Computed values

Calculations on an O atom (bonded to 4 In; 3.09 Å from the defect) at an O vacancy holding one H (charge +1; as H on metal; the missing O was bonded to 3 In and 1 Zn; nearest metals In at 2.1 Å, In at 2.2 Å, In at 2.6 Å, Zn at 3.3 Å and In at 3.4 Å) in amorphous InZnO_x (In/Zn = 5/1) with LAK on r2SCAN geometries (remark: such values missed their lab check; a learned potential made the glass) yield an oxygen-17 quadrupolar coupling C_Q of 1.74 MHz.

Calculations on the ligand transfer O* + COF2 → O-COF* + F*, which hands F to a top Zr atom (originally bonded to 6 O) on bare monoclinic ZrO2(-111) (1.33 nm² cell) with r2SCAN+rVV10 (remark: not checked against measurements; a higher saddle may lie on the way; a lower path may exist; the ligand ends on another atom; the saddle covers only a later part of the step; the saddle covers only part of the step) yield a barrier height for the reverse reaction of 1.24 eV.

Calculations on gaseous Si(SiH3)Cl3 (name: trichloro(silyl)silane) with binary-encounter-Bethe (BEB) theory on G0W0 levels//ωB97X-D3(BJ) (remark: this method missed its lab check) yield a σ$_{max}$ (total electron-impact ionization) of 17.4 Å².

Calculations on one HCl molecule in amorphous TiSi2O6 (at one cell's bottleneck, in a ring of 1 Ti, 7 Si and 8 O atoms, centred 1.76 Å from the nearest atom of the undisturbed glass, closest contact H to O 1.69 Å, at the transition state) with r2SCAN+rVV10 (remark: a learned potential made the glass; bonds of the glass change; for the intact gas, which may also react with the glass; counted from a lower form of the glass) yield an atoms-in-molecules (AIM) net molecular charge of -0.01 e, an intramolecular bond length of 1.305 Å, a maximum atomic displacement of the glass of 0.87 Å and a glass strain energy of 1.50 eV.

Calculations on the reaction SnH3* → SnH2* + H* (decomposition of an adsorbed fragment; the group's H moves to a surface Ge atom that is bonded to its site, and its Sn atom bonds to a surface Ge atom that is bonded to its site) at neighbouring atoms of two dimers in one row (Ge-SnH3 and Ge-H) on Ge(001) 2×1 surface without co-adsorbates (2.56 nm² supercell) with r2SCAN+rVV10 (remark: not checked against measurements) yield a reaction energy to the product at the most stable site found of -0.68 eV.

With r2SCAN-D4//ωB97X-D3(BJ), we obtain for the gas-phase ligand exchange Mo(allyl)Cp(CO)2 + AlH(CH$_{3}$)$_{2}$ = MoHCp(CO)2 + Al(CH$_{2}$CHCH$_{2}$)(CH$_{3}$)$_{2}$ (remark: not checked against measurements) an enthalpy change of the reaction at 298 K of 127.6 kJ mol⁻¹.

With DFT-r2SCAN, we obtain for a Ga atom (bonded to 4 O at 1.83 to 1.88 Å) (the higher in coupling of 2 such) in Ga$_{2}$O$_{3}$ in the amorphous state (defect-free, melt-quenched sample 5) (remark: such values missed their lab check; a learned potential made the glass) a C_Q(⁷¹Ga) of 11.8 MHz and an electric field gradient asymmetry parameter of 0.26.

With r2SCAN with HSE06 band edges, we obtain for the K interstitial in Al$_{7}$BN$_{8}$ (Cm) (chemically ordered alloy, elemental reservoirs (Δμ$_{i}$ = 0 for all species)) (remark: a lower state may be missing; not checked against measurements) an E$_{form}$ (E$_{F}$ at midgap) of 5.46 eV and a preferred defect charge q with the electron chemical potential at mid-gap of 1 e.